{"compound": "CdTe (cadmium telluride)", "space_group": "F-43m, No. 216", "system": "under uniaxial tension along [211], all other stress components relaxed", "method": "RPBE", "remark": "not checked against measurements", "engineering tensile strain at peak stress [%]": 15.7}
{"compound": "F-43m CdTe host with iodine incorporated at 3.12% of the tellurium lattice positions (4.5×10²⁰ cm⁻³)", "system": "neutral dopants in a periodic supercell, lattice constants fixed at the undoped r2SCAN+rVV10 values, without SOC", "method": "TASK on r²SCAN geometries", "remark": "not checked against measurements", "band velocity renormalization v/v_undoped at the Fermi surface (corrected for Brillouin-zone folding)": 0.99, "band-unfolding weight on the Fermi surface [%]": 98, "projection of the band onto I atoms at the Fermi surface [%]": 1.3, "percentage contribution of the replaced atom to the undoped band at the Fermi level [%]": 1.5}
{"compound": "Si3Ge (P-4m2) with O on 6.25% of the Ge sites (7.5×10²⁰ cm⁻³)", "system": "ordered alloy, periodic array of neutral dopants, at the undoped r2SCAN lattice, site symmetry mm2, no spin-orbit coupling", "method": "LAK on r²SCAN geometries", "remark": "not checked against measurements", "doping-induced valence band edge shift (aligned at the host cores) [eV]": -0.173, "fraction of spectral weight preserved at the valence band edge [%]": 74, "O contribution to the valence band maximum [%]": 1.9, "doping-induced conduction band edge shift (aligned at the host cores) [eV]": 0.198, "band-unfolding weight of the CBM state [%]": 85, "CBM weight on O [%]": 3.0}
{"compound": "amorphous In-Ga-Zn oxide (In:Ga:Zn = 1:3:2)", "system": "O atom (of a hydroxyl; neighbours Zn at 1.94 Å (which has 5 O), In at 2.13 Å (4 O); H at 0.977 Å; 0.98 Å from the defect) at interstitial H (charge -1; as a hydroxyl; nearest metals Zn at 2.3 Å, Zn at 2.4 Å, Ga at 2.6 Å, In at 2.6 Å and In at 3.0 Å)", "method": "LAK on r²SCAN geometries", "remark": "such values missed their lab check; a learned potential made the glass; metals trap two of the electrons, and in HSE06 such forms are almost never as stable as charge +1", "NQCC C_Q for ¹⁷O [MHz]": 5.93, "asymmetry parameter of the nuclear quadrupole interaction": 0.79}
{"compound": "Si dangling bond (backed by two Si and one Ge) with N in place of the Si near the interface of HfO2/SiO2 on Si0.5Ge0.5(001) strained to Si", "system": "0.6 Å into the Si0.5Ge0.5 from interface 1, its upper (001) face against SiO2", "method": "HISS", "remark": "one site in one model; shallow levels aren't counted", "most stable defect charge state with the Fermi energy at the valence-band maximum of Si0.5Ge0.5 [e]": 0.00, "favored charge state under n-type-limit conditions, EF = EC of Si0.5Ge0.5 [e]": -1}
{"compound": "SiH3 adsorbed on Si-terminated tetragonal MoSi2(112) precovered with 4.8 Cl per nm²", "system": "1.24 nm² cell", "method": "r²SCAN+rVV10//rev-vdW-DF2", "remark": "the same calculation in rev-vdW-DF2 missed its lab check on clean surfaces; the surface itself rearranges; the layer rearranges into a higher form than its reference, and a lower one may exist", "E_f (vs. SiH4(g), H2(g)) [eV]": -0.35, "adsorption energy penalty vs. the clean surface (positive = weaker binding) [eV]": 0.50}
{"compound": "amorphous InGaZnO4", "system": "O atom (neighbours Zn at 1.95 Å (which has 5 O), Ga at 2.06 Å (5 O), In at 2.10 Å (5 O), In at 2.21 Å (6 O); 2.57 Å from the defect) at an O vacancy with one H 2.9 Å away (charge 0; as H on metal; the missing O was bonded to 3 In and 1 Ga; the metals nearest to the vacant site are In at 1.8 Å, In at 2.2 Å, Ga at 2.2 Å, In at 3.4 Å and In at 3.6 Å)", "method": "HSE06 on r²SCAN geometries", "remark": "a learned potential made the glass; it may ionize in a larger cell; this form is never the stable one in HSE06", "atomic s spin population ρs in the PAW sphere [electrons]": 0.004, "p-orbital spin population in the atom's PAW sphere [electrons]": 0.049}
{"compound": "amorphous Ga-Zn-O with Ga:Zn = 5:1", "system": "Ga atom (neighbours O at 1.84, 1.84 and 1.86 Å; H at 1.62 Å; nearest metal Ga at 3.05 Å; 1.62 Å from the defect) at an O vacancy with one H 2.2 Å away (charge -1; as H on metal; the missing O was bonded to 2 Ga and 1 Zn; the metals nearest to the vacant site are Ga at 1.6 Å, Ga at 1.7 Å, Zn at 2.4 Å, Ga at 3.0 Å and Ga at 3.1 Å)", "method": "LAK on r²SCAN geometries", "remark": "such values missed their lab check; a learned potential made the glass; metals trap two of the electrons; the sign means little, as η is near 1", "nuclear quadrupole coupling constant C_Q of ⁷¹Ga [MHz]": -6.2, "asymmetry parameter of the nuclear quadrupole interaction": 0.91}
{"compound": "reactant complex of the gas-phase oxidative addition Rh(Me-amd)(CO) + PH3 → RhH(Me-amd)(PH2)(CO)", "system": "singlet; Me-amd: N,N'-dimethylacetamidinate", "method": "ωB97M-V//ωB97X-D3(BJ)", "remark": "not checked against measurements", "enthalpy change from the free reactants at 298 K [kJ/mol]": -171.0}
{"compound": "InAl3P4", "space_group": "P-43m, No. 215", "system": "Re dopant on an Al site, atomically ordered alloy", "method": "HSE06 hybrid DFT", "nearest-neighbour distance dNN of Re (neighbour: P), charge +2 [angstrom]": 2.30, "Re displacement from the ideal lattice site, charge state +2 [angstrom]": 0.02, "nearest-neighbour distance dNN of Re (neighbour: P), charge +1 [angstrom]": 2.31, "Re displacement from the ideal lattice site, charge state +1 [angstrom]": 0.01, "nearest-neighbour distance dNN of Re (neighbour: P), charge 0 [angstrom]": 2.31, "Re displacement from the ideal lattice site, charge state 0 [angstrom]": 0.01}
{"compound": "bare Ir(111)", "system": "C atom (in C10H9Co2O4; bonded to 3 H and C; one of 3 alike) of reacted dicobalt hexacarbonyl tert-butylacetylene (split into C10H9Co2O4 (on Ir), 2 × CO (on Ir) and H (on Ir)), coverage 0.63 per nm²", "method": "PBEsol ΔSCF on r²SCAN+rVV10 geometries", "remark": "not checked against measurements; other products may be lower; a charge-transfer final state, so the main line may lie higher", "core-level C 1s binding-energy shift (relative to C bonded to 3 H and C in gaseous CCTBA, after adding the adsorbate-free surface's work function) [eV]": -1.28}
{"compound": "bixbyite indium(III) oxide", "system": "Cr dopant on an In site, charge +2, spin 1/2, on the In site with 6 O at a mean 2.19 Å, about C2 symmetry, nucleus: Cr with 6 O at 1.73 to 2.24 Å, part of the defect and with the most spin", "method": "HSE06 hybrid DFT", "remark": "not checked against measurements", "nuclear quadrupole coupling e²qQ/h of ⁵³Cr [MHz]": -9.19, "nuclear quadrupole coupling asymmetry η": 0.56}
{"compound": "chlorine-passivated Si0.5Ge0.5(100)-2×1 surface (one Cl on each dimer atom)", "system": "O atom (in O3Ru; bonded to Ru, and to Si of the surface) of reacted RuO4 (split into O2Ru (on Ge and Si), O (on Ge and Si) and O (on Si)), areal coverage of 0.82 per square nanometer", "method": "r²SCAN+rVV10", "remark": "one random arrangement of the alloy; other products may be lower", "internuclear distance of the oxygen-ruthenium bond [angstrom]": 1.95, "O(adsorbate)-Si(surface) bond distance [angstrom]": 1.61, "vertical position with respect to the top non-H surface atom prior to adsorption [angstrom]": -0.7}
{"compound": "HCN on Al/Ru-terminated RuAl(110)", "method": "detailed balance with unit sticking on RPBE//rev-vdW-DF2", "remark": "the same calculation in rev-vdW-DF2 missed its lab check on binding energies", "lg(k_des/s⁻¹) at T = 200 °C": 1.9, "lg(k_des/s⁻¹) at T = 300 °C": 4.6, "lg(k_des/s⁻¹) at T = 400 °C": 6.4}
{"compound": "additional Ar atom in a-Ta36Si14N50", "system": "in one cell, at the highest saddle of the easiest endless path, with nearby atoms N 2.45, N 2.46, Ta 2.52, N 2.54, N 2.56, Ta 2.58, Ta 2.64, Ta 3.09 Å away", "method": "r2SCAN meta-GGA", "remark": "a learned potential made the glass; no mode is imaginary here, as the unstable one also moves the host", "argon vibrational wavenumber in the fixed host (lowest of three modes) [1/cm]": 166, "frozen-host Ar vibrational frequency ν2 (second of three in ascending order) [1/cm]": 287, "highest of the three normal-mode frequencies of argon in a rigid host [1/cm]": 316}
{"compound": "breakup of surface-bound HCOOH into adsorbed HCO and OH fragments on the (0001) face of ruthenium already carrying 2.9 CH2CHCH2 per square nanometer", "system": "slab area 1.02 × 10⁻¹⁴ cm² per cell", "method": "optB88-vdW//rev-vdW-DF2", "remark": "the same calculation in rev-vdW-DF2 missed its lab check on clean surfaces' barriers; any barrier to entering the layer is left out", "transition-state energy relative to the gas-phase reactant [eV]": -0.78}